DFT results

1. Co2 Fe1 Ir5 in C2/m, monoclinic: DFT-r2SCAN volume 13.3 Å³/atom
2. Sn2(BF4)ClF2 in C2/m: r²SCAN+rVV10 volume 16.1 Å³/atom
3. Rb2MoF6 in I4/mmm: DFT-PBE volume 19.8 Å³/atom
4. Au1 Br1 I2 Rb1 in C2/m, monoclinic: r²SCAN+rVV10 volume 37.0 Å³/atom